Computed values

the reaction MoOI3* → MoOI2* + I* on Mo(110) precovered with 14.3 Si per nm², 1.12 nm² cell by optB88-vdW//rev-vdW-DF2 (remark: the same calculation in rev-vdW-DF2 missed its lab check on clean surfaces' barriers; the surface itself rearranges) → reverse Ea relative to isolated adsorbed products 0.35 eV